formula; symmetry; functional; shear modulus G [GPa]; tensile modulus [GPa]; expt.
Cs4ZnSe3; P21/m; r2SCAN; 6; 16; -
monoclinic K3Ba2TaO6; No. 12; r2SCAN+rVV10; 32; 83; -
rhombohedral Ta6Au5C4; No. 166; r2SCAN; 85; 224; -
tetragonal NdBiO3; No. 129; r2SCAN+U; 32; 80; -
cubic Y3Ru2ZnN; No. 227; r2SCAN; 67; 170; -
triclinic TlBiMoO5; No. 2; r2SCAN; 12; 29; -
triclinic Sr16AuHf15O48; No. 2; r2SCAN; 92; 233; -
hexagonal TmV17B36; No. 191; PBEsol; 248; 580; -
Li2MgPd2; P-3m1; r2SCAN; 16; 44; -
AgCu3O4; P-6m2; r2SCAN; 45; 122; -
L10 NbIr; -; r2SCAN; 109; 290; Young's modulus 268 GPa (L1_0)
tetragonal ZrTa4H2S; No. 129; r2SCAN; 43; 109; -